rearranged form of fluorinated monoclinic HfO2(-111), with F, then modified (O replaced by 2 F: 4.6 per nm²), recoil ejection of HfF4 from the surface, outward-normal kick to the whole HfF4 group incl. shared ligands, 2 Hf-F and 2 F-Hf bonds to the surface, Hf 1.26 Å below the highest atom, 1.31 nm² cell, 0 K, single trajectory at 4.253 eV recoil; r²SCAN molecular dynamics (remark: may be off, as the trajectory didn't conserve energy well); net spin moment inside the atomic spheres of the HfF4 at 32.04 fs 0.00 Bohr magnetons; net spin moment inside the atomic spheres of the HfF4 at 71.04 fs 0.00 Bohr magnetons; net spin moment inside the atomic spheres of the HfF4 at 119.04 fs 0.00 Bohr magnetons; net spin moment inside the atomic spheres of the HfF4 at 185.04 fs 0.00 Bohr magnetons; net spin moment inside the atomic spheres of the HfF4 at 263.04 fs 0.00 Bohr magnetons; net spin moment inside the atomic spheres of the HfF4 at 359.03 fs 0.00 Bohr magnetons